{"compound": "CsSe3S3", "space_group": "C2/c", "method": "HSE06", "calculated minimum direct energy gap [eV]": 2.14}
{"compound": "GeW19O60", "space_group": "P1", "method": "r²SCAN+U", "remark": "the magnetic order is undecided", "net magnetic moment μ [μ_B/atom]": 0.0}
{"compound": "BaCa2(AsO4)2", "space_group": "R-3", "method": "HSE06", "calculated bandgap energy [eV]": 6.0}
{"compound": "Pt6Cu5As", "space_group": "Immm", "system": "(011) surface", "method": "r²SCAN", "WF [eV]": 4.9}